According to DFT-PBE, ZnBe2Cl6 (P-4n2) has a V/N of 25.3 Å^3/atom. At the r2SCAN+rVV10 level, trigonal HfScCuS₄ (P3m1) shows a V/N of 19.8 Å^3/atom. At the DFT (r2SCAN) level, tetragonal Zr₂Rb₃F₁₁ (I4/mmm) shows a V/N of 19.9 Å^3/atom. At the PBE0 level, tetragonal CaB₂S₄ (I4̄) shows a V/N of 17.7 Å^3/atom.